Task: estimate the r2SCAN+rVV10 result for a surface Ir atom (bonded to 9 Ir, and to O of the adsorbate; 0.1 Å above the adsorbate-free surface's top heavy atom) beside intact adsorbed AlMe2(OiPr) on bare Ir(111) (coverage 0.98 per nm²) (remark: partly dissociated, with a bond stretched by over 18%).
Answer: shortest bond length Ir-Ir 2.67 Å, longest bond length Ir-Ir 2.80 Å and bond length Ir-O (to the adsorbate) 2.15 Å